[r²SCAN+rVV10] IO4SrTc (space group C2/m): Vzz(Sr) = -1.20 ×10²¹ V/m², asymmetry parameter η of the Sr EFG tensor = 0.48, magnitude of the Sr quadrupole coupling constant = 8.82 MHz, highest nuclear quadrupole resonance frequency of strontium = 1.44 MHz, Vzz(Tc) = -1.32 ×10²¹ V/m², asymmetry parameter η of the Tc EFG tensor = 0.76
[DFT-r2SCAN] BPdRh (space group C2/m): Vzz(Rh) = -1.61 ×10²¹ V/m², asymmetry parameter η of the Rh EFG tensor = 0.17, Vzz(Pd) = -2.97 ×10²¹ V/m², asymmetry parameter η of the Pd EFG tensor = 0.44, magnitude of the Pd quadrupole coupling constant = 47.4 MHz, highest nuclear quadrupole resonance frequency of palladium = 13.7 MHz
[r²SCAN+rVV10] La3P2S (space group P-3m1): Vzz(P) = 0.49 ×10²¹ V/m², asymmetry parameter η of the P EFG tensor = 0.00, Vzz(S) = -0.90 ×10²¹ V/m², asymmetry parameter η of the S EFG tensor = 0.00, magnitude of the S quadrupole coupling constant = 1.52 MHz, highest nuclear quadrupole resonance frequency of sulfur = 0.758 MHz
[r²SCAN+U] Ni2O(BO3) (space group Pnma): Vzz(B) = 2.86 ×10²¹ V/m², asymmetry parameter η of the B EFG tensor = 0.25, magnitude of the B quadrupole coupling constant = 2.81 MHz, highest nuclear quadrupole resonance frequency of boron = 1.42 MHz